Simulation summary

r2SCAN+rVV10 run on Cu2GeTe2S (Cc, monoclinic) finished: cell volume per atom = 23.4 Å³/atom